Compound & Space group & Case & Theory & Calculated band gap Eg [eV] \\
\hline
ZrNbNiP & P21/m & - & LDA & 0.00 \\
Mn-Ir-Co-Al compound MnIrCoAl & F4̄3m, cubic & (110)-oriented surface, 10.3-Å-thick slab & GGA-PBEsol & 0.00 \\